Computed values

With DFT-PBEsol, we obtain for sodium lithium indium iodide (Na$_2$LiInI$_4$) (I4/mmm, No. 139) a θ$_D$ from the mean sound velocity of 148.1 K.
With DFT-PBEsol, we obtain for AlIn$_4$As$_2$Sb$_3$ (Imm2, No. 44) a θ$_D$ from the mean sound velocity of 222.4 K.